Calculated properties

When NiN on Al-terminated Ni₂Al₃(101̄1) is calculated with rev-vdW-DF2, the shortest bond from adsorbate Ni to surface Al is 2.30 Å, the shortest bond from adsorbate N to surface Al is 1.88 Å and the Ni-N bond length within the adsorbate is 1.81 Å.
When Ni(acac)2 adsorbed on Al/Ni-terminated NiAl(110) precovered with 1.2 acac per nm² (1.64 nm² cell, acac: acetylacetonate) is calculated with rev-vdW-DF2, the shortest bond from adsorbate Ni to surface Al is 2.39 Å and the shortest bond from adsorbate O to surface Ni is 2.06 Å.